First-principles data

- In3PAsSb (P3m1): SevenNet-0 (machine-learned potential) average volume per atom 30.7 Å³ per atom
- PdPtGeSi (P21/m): PET-MAD-S 1.6 (machine-learned potential) average volume per atom 15.7 Å³ per atom
- MoW (C2/m): DFT (PBEsol) average volume per atom 15.5 Å³ per atom
- PbSnMg4O8 (F-43m): DFT (PBE) average volume per atom 12.0 Å³ per atom